| crystal | space group | case | theory | result |
|---|---|---|---|---|
| ZrCu2Zn | Fm-3m | - | r2SCAN+rVV10 | computed E_g 0.00 eV |
| ScAuSi | P-6m2 | (10-12) surface | r²SCAN | surface formation energy 1.42 J m⁻² |
| NbSi31 | I-43m | (411) surface | r²SCAN | surface formation energy 1.36 J m⁻² |
| BiZn16S15 | I-43m | no spin | r²SCAN | cell volume per atom 20.2 A^3/atom |
| CuMg26O27 | I4/mmm | (001) surface | r²SCAN | surface formation energy 1.07 J m⁻² |
| BaIr2Ge2 | I4/mmm | (001) surface | r2SCAN+rVV10 | surface formation energy 0.96 J m⁻² |
| RuB2-type osmium diboride | - | - | r2SCAN+rVV10 | heat of formation -0.23 eV per atom |
| LaRhIn2 | Cmcm | (010) surface | r2SCAN+rVV10 | E_vac − E_F 3.18 eV |